DFT results

Within r2SCAN+U, with Pr³⁺ and U = 5 eV, alpha-PrIr2Si2 (U: 5, valence: 3) is found to have a position of the highest filled 4f level by r2SCAN+U of -4.3 eV and a position of the lowest empty 4f level by r2SCAN+U of 1.8 eV.

trigonal Tm5H4F11 (space group P-3m1, No. 164) (U: 5, valence: 3) was studied in r2SCAN+U, with Tm³⁺ and U = 5 eV, where its position of the highest filled 4f level by r2SCAN+U equals -3.8 eV and its position of the lowest empty 4f level by r2SCAN+U equals 2.5 eV.

Within r2SCAN+U, with Nd³⁺ and U = 5 eV, NdInO3 (space group P63cm) (U: 5, valence: 3) is found to have a position of the highest filled 4f level by r2SCAN+U of -1.6 eV and a position of the lowest empty 4f level by r2SCAN+U of 5.3 eV.